Computed values

TPSS gives PdAu2Cu3Sn6 (R3) (remark: doubtful: it includes the strain energy of another functional's geometry) an excess enthalpy over a mechanical mixture of R3 AuCuSn2 and R3 PdCuSn2 of -11.02 meV atom⁻¹.